Relaxed structures from a DFT study of a Ga vacancy near the interface of SiO2 on the polar faces of Al0.25Ga0.75N

They can include metastable forms and reference structures, such as a clean host or a free molecule. Learned potentials proposed many of the starting structures, and made any amorphous part.

A periodic cell (Al40Ga117H12N150O146Si66, charge +2, net moment 1 μB), relaxed in HSE06:
531
Lattice="11.0371 11.4701 0 -11.9201 11.4701 0 0.8757 -0.6175 24.9292" pbc="T T T"
N -9.147 8.869 0.433
N -2.988 7.176 0.467
N 5.614 7.783 0.476
N -3.284 18.639 0.49
N -6.835 11.102 0.584
N -2.089 4.147 0.659
N 0.145 6.449 0.662
N -6.048 7.948 0.667
N -2.473 15.594 0.651
N 5.8 16.339 0.715
N -5.642 16.385 0.708
N 2.882 17.202 0.695
N -0.225 17.928 0.703
N 1.049 3.401 0.847
N 3.287 5.718 0.799
N 7.8 10.315 0.813
N 4.621 11.139 0.798
N 6.777 13.345 0.845
N -4.658 13.378 0.842
N 0.62 14.875 0.818
N -1.128 21.048 0.838
N -1.102 1.125 0.92
N -0.74 9.54 0.855
N -3.694 10.319 0.85
N -10.017 11.912 0.868
N 1.457 11.953 0.907
N -1.489 12.57 0.908
N -7.736 14.169 0.946
N 3.695 14.154 0.927
Ga -3.46 5.403 1.238
Ga -7.361 9.328 1.205
Ga -3.824 16.875 1.242
Ga -0.351 4.667 1.326
Ga -1.218 7.694 1.26
Ga -4.266 8.512 1.307
Ga 7.189 8.475 1.277
Al -10.392 10.086 1.283
Al 0.919 10.219 1.316
Ga -8.153 12.333 1.327
Ga -0.738 16.19 1.325
Ga 1.521 18.526 1.261
Ga -1.551 19.193 1.268
Ga -2.46 2.388 1.4
Ga 2.823 3.919 1.442
Al 5.074 6.242 1.364
Al 9.516 10.841 1.436
Ga -5.114 11.568 1.361
Ga -2.863 13.848 1.389
Ga 2.367 15.481 1.414
Al 4.599 17.652 1.353
Al 0.598 1.655 1.464
Ga 1.819 6.722 1.495
Al -2.011 10.852 1.455
Ga 6.514 11.563 1.465
Ga 3.197 12.44 1.537
Al 0.15 13.18 1.482
Ga 5.473 14.639 1.503
Ga -5.961 14.662 1.475
N -3.434 5.451 3.223
N -1.202 7.714 3.218
N -4.307 8.49 3.25
N 7.18 8.483 3.23
N -7.352 9.245 3.205
N -10.355 10 3.195
N 1.116 9.982 3.163
N -3.853 16.922 3.215
N 1.559 18.499 3.244
N -1.61 19.201 3.224
N 0.632 1.655 3.318
N -0.302 4.699 3.266
N 5.034 6.232 3.264
N 1.956 7.007 3.332
N -2.02 10.798 3.313
N 9.454 10.794 3.301
N -5.127 11.573 3.298
N 6.357 11.566 3.344
N -8.176 12.343 3.286
N 0.206 13.125 3.329
N -2.915 13.874 3.326
N 8.537 13.877 3.334
N 2.388 15.48 3.344
N -0.723 16.169 3.268
N 4.585 17.697 3.256
N 2.824 4.009 3.361
N 4.129 9.237 3.437
N 3.293 12.353 3.401
N -5.979 14.694 3.384
N 5.478 14.678 3.405
Ga -2.084 4.209 3.926
Al 3.317 5.747 3.944
Ga 0.127 6.473 3.945
Ga -2.974 7.222 3.904
Al -6.046 7.998 3.86
Al 5.425 8.023 3.885
Al -9.073 8.774 3.879
Al 2.44 8.787 3.912
Ga -0.697 9.493 3.877
Ga -3.813 10.28 3.924
Ga 7.682 10.25 3.944
Ga -6.889 11.033 3.921
Ga -9.953 11.812 3.881
Ga 1.506 11.805 3.94
Ga -1.581 12.599 3.944
Ga 9.89 12.594 3.933
Ga -7.764 14.137 3.949
Ga -2.5 15.683 3.917
Al -5.572 16.464 3.914
Al 5.889 16.455 3.919
Al 2.841 17.237 3.905
Ga -0.247 17.96 3.88
Ga -3.385 18.702 3.884
Ga -1.113 20.982 3.871
Ga 1.043 3.443 3.953
Ga 4.589 10.975 3.973
Ga -4.685 13.359 3.963
Ga 6.781 13.358 4.001
Ga 3.7 14.169 4.008
Ga 0.611 14.927 3.957
N 3.253 5.761 5.825
N -2.948 7.249 5.846
N -6.052 8.032 5.768
N 5.459 8.009 5.81
N 2.381 8.737 5.843
N -0.696 9.514 5.808
N -9.967 11.821 5.818
N -5.571 16.445 5.805
N 5.897 16.448 5.81
N 2.808 17.234 5.803
N -0.234 17.926 5.844
N -3.372 18.72 5.835
N 1.979 20.22 5.801
N -1.127 20.992 5.81
N 1.006 3.452 5.874
N -2.026 4.217 5.864
N 0.183 6.448 5.877
N -3.843 10.313 5.869
N 7.64 10.31 5.884
N -6.865 11.017 5.877
N 4.62 11.038 5.933
N 1.501 11.808 5.852
N -1.585 12.587 5.865
N 9.888 12.588 5.86
N -4.71 13.317 5.891
N 6.764 13.321 5.918
N -7.786 14.13 5.878
N 3.685 14.14 5.92
N 0.571 14.921 5.878
N -2.458 15.688 5.858
Al 1.937 6.983 6.442
Al -7.322 9.262 6.447
Al 4.16 9.252 6.419
Al 1.504 18.463 6.42
Ga 0.628 1.627 6.475
Ga 2.796 3.962 6.463
Al -0.289 4.69 6.473
Ga -3.389 5.467 6.523
Ga 5.043 6.25 6.518
Ga -1.175 7.751 6.481
Ga -4.297 8.513 6.5
Ga 7.197 8.501 6.516
Ga 1.058 10.026 6.487
Ga -2.038 10.787 6.456
Ga 9.447 10.785 6.458
Al -5.141 11.566 6.481
Al 6.341 11.564 6.51
Ga -8.206 12.321 6.477
Ga 3.274 12.319 6.507
Ga 0.184 13.103 6.493
Ga -2.923 13.876 6.46
Ga 8.556 13.872 6.47
Ga -6.002 14.666 6.489
Ga 5.472 14.67 6.515
Ga 2.348 15.449 6.477
Al -0.721 16.174 6.457
Ga -3.82 16.94 6.513
Ga 4.583 17.726 6.503
Ga -1.597 19.219 6.458
Ga 0.632 21.512 6.456
N -0.289 4.665 8.345
N 1.937 6.953 8.334
N -0.725 16.142 8.336
N 1.503 18.438 8.318
N 0.66 1.581 8.412
N 2.82 3.919 8.389
N -1.193 7.775 8.414
N -7.286 9.236 8.356
N 4.193 9.232 8.351
N -10.398 10.1 8.415
N 1.07 10.098 8.434
N -2.027 10.769 8.384
N 9.454 10.771 8.387
N -5.146 11.583 8.371
N 6.338 11.583 8.398
N -8.236 12.36 8.425
N 3.237 12.362 8.45
N 0.218 13.055 8.424
N -2.929 13.859 8.372
N 8.548 13.859 8.381
N -6.04 14.702 8.437
N 2.376 15.4 8.4
N -1.627 19.244 8.401
N -3.433 5.446 8.469
N 5.075 6.243 8.501
N -6.406 6.251 8.49
N -4.334 8.485 8.457
N 7.156 8.484 8.472
N 5.436 14.704 8.456
N -3.87 16.917 8.462
Ga 0.125 6.462 8.947
Ga 2.398 8.762 8.901
Al -7.79 14.15 8.938
Ga -0.308 17.938 8.94
Ga 1.954 20.236 8.911
Ga 1.043 3.391 9.045
Ga -2.055 4.167 9.03
Ga 3.292 5.683 9.034
Ga -3.809 10.287 9.002
Ga 7.674 10.284 9.012
Ga -6.904 11.046 9.018
Ga 4.571 11.038 9.022
Al -9.952 11.845 9.044
Ga -1.601 12.574 8.979
Ga 9.88 12.575 8.979
Ga -4.699 13.383 9.02
Ga 6.779 13.383 9.037
Al 3.682 14.154 8.95
Ga 0.6 14.867 9.048
Ga -2.492 15.64 9.019
Ga 2.847 17.165 9.037
Ga -2.957 7.242 9.111
Al 5.435 8.011 9.144
Ga -0.692 9.541 9.094
Al 1.522 11.842 9.063
Al -5.585 16.425 9.14
Al 5.888 16.429 9.146
Ga -3.389 18.711 9.11
Ga -1.129 21.01 9.076
Al -6.045 8.012 9.15
N 2.369 8.686 10.825
N -7.824 14.199 10.77
N 3.649 14.203 10.781
N 1.928 20.163 10.842
N -2.039 4.106 10.935
N 0.162 6.486 10.867
N -3.774 10.293 10.914
N 7.706 10.294 10.926
N -1.612 12.586 10.877
N 9.866 12.589 10.877
N -2.478 15.577 10.927
N -0.274 17.959 10.862
N 0.998 3.308 10.986
N 3.213 5.723 11.011
N -2.937 7.242 11.045
N -6.937 11.026 10.998
N 4.535 11.021 11.014
N -9.918 11.862 10.993
N 1.556 11.856 11.007
N -4.655 13.386 10.964
N 6.819 13.387 10.981
N 0.557 14.781 10.988
N 2.77 17.2 11.013
N -3.372 18.711 11.047
N -6.127 8.078 11.138
N 5.353 8.079 11.133
N -0.644 9.579 11.083
N -5.598 16.405 11.101
N 5.878 16.407 11.102
N -1.082 21.051 11.072
Al 1.886 6.956 11.155
Al 1.444 18.43 11.177
Ga -0.274 4.673 11.531
Ga 9.444 10.833 11.542
Ga -5.118 11.585 11.509
Ga 6.357 11.581 11.52
Ga -8.106 12.472 11.486
Ga 3.366 12.473 11.495
Al -2.889 13.841 11.549
Ga -0.716 16.145 11.525
Al 0.555 1.537 11.56
Ga 2.758 3.894 11.644
Al -7.523 9.338 11.646
Al 3.947 9.326 11.631
Ga 1.189 10.04 11.577
Ga -10.292 10.054 11.554
Ga -2.038 10.833 11.55
Al 0.114 13.009 11.561
Al 8.588 13.84 11.557
Ga -6.089 14.553 11.568
Ga 5.383 14.555 11.578
Ga -3.312 5.408 11.668
Ga -1.14 7.738 11.743
Ga -4.253 8.543 11.678
Ga 7.227 8.54 11.679
Ga 2.313 15.368 11.654
Ga -3.751 16.877 11.666
Ga -1.577 19.209 11.741
Ga 4.978 6.223 11.801
Ga 4.535 17.689 11.807
O -6.83 13.458 13.017
O 4.617 13.459 13.025
O -8.756 9.725 13.096
O 2.629 9.678 13.079
O 0.232 0.923 13.166
H 2.813 3.79 13.166
O -0.209 12.418 13.173
O -2.606 13.604 13.24
O 8.884 13.599 13.244
H 2.366 15.278 13.179
O -0.101 5.147 13.267
H -0.938 7.846 13.262
O -4.995 11.389 13.277
O 6.496 11.402 13.289
O -0.55 16.615 13.261
H -1.367 19.323 13.26
O -2.787 5.249 13.382
O -3.948 8.916 13.444
O 7.525 8.914 13.446
O -3.237 16.709 13.384
O 4.963 6.104 13.633
O 4.511 17.506 13.633
O -2.402 11.043 13.709
O 9.075 11.035 13.741
Si -1.625 12.552 13.948
Si -3.984 10.408 14.022
Si 7.49 10.402 14.034
Si 9.858 12.541 13.951
Si -1.402 5.239 14.196
Si -1.849 16.691 14.193
Si -6.729 13.727 14.631
Si 4.752 13.755 14.631
O 2.797 19.138 14.643
O 3.267 7.719 14.742
Si -8.469 9.253 14.67
Si 2.953 9.286 14.668
O 4.317 10.114 14.837
O -5.563 14.866 14.817
O 5.924 14.897 14.751
Si 4.138 6.366 14.989
O -7.077 9.99 14.952
Si 3.676 17.809 14.976
O -8.215 14.161 15.096
O -1.32 4.007 15.233
O 3.001 5.221 15.227
O -1.409 6.554 15.18
O 3.283 14.174 15.159
O -1.761 15.454 15.224
O -1.85 17.997 15.186
O 2.552 16.674 15.289
O -0.84 1.455 15.481
O 6.87 10.446 15.545
O -4.555 10.48 15.545
O -6.343 12.461 15.539
O 5.191 12.509 15.543
O -1.298 12.915 15.485
O 1.149 3.24 15.694
O 0.712 14.683 15.7
Si 2.689 3.735 15.787
O -9.619 9.55 15.768
O 1.789 9.59 15.753
Si 5.331 10.93 15.789
O -3.751 5.578 15.889
Si -6.102 10.903 15.853
Si 2.242 15.191 15.855
O -4.185 17.011 15.925
Si -0.415 2.947 16.008
Si -0.854 14.405 16.011
Si -4.811 15.5 16.111
Si 6.664 15.535 16.052
O -6.455 6.567 16.344
Si -2.565 6.657 16.285
Si -3 18.098 16.295
O 5.051 6.533 16.363
O -2.913 8.243 16.523
O 8.583 8.222 16.509
O -0.681 9.696 16.587
O -1.029 21.036 16.598
O 7.68 14.47 16.72
O -3.785 14.438 16.769
Si 0.848 9.43 17.075
O 5.469 15.718 17.134
Si 0.505 20.816 17.1
O -5.983 15.702 17.215
O 3.031 3.752 17.346
Si 9.447 9.342 17.307
Si -2.103 9.397 17.331
O 4.777 10.582 17.262
O -6.562 10.591 17.365
O 2.513 15.199 17.433
O -0.874 3.026 17.574
O 8.624 10.719 17.579
O -1.29 14.512 17.578
Si 5.583 5.73 17.704
O -2.042 6.165 17.739
O -2.983 10.724 17.652
Si 5.128 17.208 17.658
O 0.947 7.962 17.808
O -2.476 17.64 17.76
O 0.674 19.362 17.844
Si -2.432 2.944 18.056
Si -2.836 14.409 18.093
O -10.117 10.493 18.184
O 1.307 10.57 18.159
O -4.585 6.253 18.487
O 6.907 6.242 18.559
Si 3.072 4.617 18.681
O 4.352 5.615 18.745
O 3.947 17.057 18.739
O 1.746 5.541 18.782
O -1.647 8.916 18.816
Si 4.868 11.015 18.804
O 8.388 13.025 18.844
Si 2.693 16.034 18.781
O -2.089 20.341 18.815
Si -3.08 5.751 18.91
Si -6.587 11.118 18.887
Si 7.988 11.476 18.878
O -2.987 13.036 18.909
O 6.413 11.334 19.044
Si -3.507 11.521 18.984
O -7.518 12.445 19.026
O 1.406 16.992 19.01
Si -3.485 17.217 18.95
O -2.915 4.139 19.056
Si 1.265 7.042 19.121
O 4.021 12.362 19.103
O -3.329 15.608 19.083
O -5.083 11.554 19.202
Si 0.997 18.54 19.225
O 4.363 9.71 19.666
Si -10.332 11.071 19.688
Si 1.123 11.123 19.68
O 1.979 1.157 19.845
O 3.218 3.46 19.791
O 2.52 7.765 19.848
O -7.06 9.884 19.848
O 1.617 12.638 19.934
O 2.966 14.869 19.87
O 2.229 19.31 19.937
Si -8.488 13.344 19.977
Si 9.882 9.819 20.129
O -0.4 10.917 20.136
O 11.088 10.875 20.114
Si 3.111 13.281 20.098
O 0.035 6.849 20.18
Si -1.596 9.834 20.154
O 8.547 10.717 20.216
O -0.289 18.449 20.224
O -2.62 6.475 20.277
O -2.924 10.725 20.275
O -2.95 17.904 20.32
Si 3.132 9.087 20.499
Si -8.248 9.157 20.679
O 2.007 10.212 20.686
O -9.447 10.242 20.756
Si -1.327 7.111 21.009
Si -1.671 18.613 21.016
O -1.442 8.705 21.284
O -1.943 20.191 21.292
O -7.822 13.319 21.439
O 3.828 13.189 21.552
O 5.42 11.13 21.774
O 3.501 8.677 22.049
O -7.847 8.733 22.204
O -5.89 11.644 22.233
O -1.404 6.456 22.535
Si 4.876 12.455 22.523
O 6.124 8.056 22.646
Ga 6.272 9.814 22.554
Si -6.808 12.893 22.58
O -1.593 18.014 22.561
O 1.303 7.329 23.014
O -5.39 8.729 23.2
O -6.021 14.167 23.24
O 4.911 15.619 23.226
O 1.16 18.819 23.246
O -2.721 4.061 23.349
O -0.008 4.221 23.261
O 2.79 4.84 23.315
Si 2.651 8.126 23.294
O 1.274 11.795 23.329
O -1.333 13.33 23.313
O 6.013 13.311 23.285
O -3.071 15.185 23.263
O -0.42 15.808 23.296
O 2.34 16.188 23.332
O -4.136 17.474 23.291
O -1.313 1.875 23.389
O 5.442 5.607 23.398
O -4.094 6.286 23.37
O 7.619 10.616 23.415
O 1.538 0.894 23.516
Ga -5.427 10.491 23.527
O 4.267 18.089 23.5
Si 2.291 19.895 23.538
Ga 1.104 5.58 23.591
O 8.682 8.25 23.573
O -2.794 8.338 23.556
O 10.278 10.348 23.591
O -3.652 10.944 23.587
Si -2.54 6.758 23.651
Si 6.453 6.923 23.721
O -9.444 9.906 23.675
O -1.096 10.241 23.663
O 3.894 11.777 23.707
O -7.806 12.205 23.728
Ga 6.565 15.118 23.681
Ga -4.783 15.46 23.711
Ga 0.792 17.081 23.67
Si -2.71 18.204 23.699
Si -1.298 3.426 23.772
Si -5.324 7.292 23.816
Si -1.59 14.836 23.758
Si 3.794 16.559 23.821
Ga -0.197 0.572 23.875
Ga -0.46 11.912 23.86
Si -2.6 9.847 24.017
Si 8.848 9.789 23.988
Si -9.192 11.454 24.044
Si 3.963 5.573 24.063
Si 2.479 11.165 24.105
O 3.556 7.182 24.301
O 2.418 9.458 24.291
H -3.767 12.714 24.75
H 1.533 14.283 24.725
H -0.29 20.502 24.747
H 1.95 2.742 24.753
H 0.04 9.017 24.767
N 5.28 9.817 24.828
H 7.584 12.689 24.752
H 4.651 13.494 24.842
H -6.79 13.653 24.865
